Calculated properties

With r2SCAN, we obtain for Pt₃Cu₃In₂ (space group Pmmm, no. 47) a minimum Cu–In interatomic distance of 2.74 Å, a minimum Pt–Cu interatomic distance of 2.74 Å and a minimum Pt–In interatomic distance of 2.75 Å.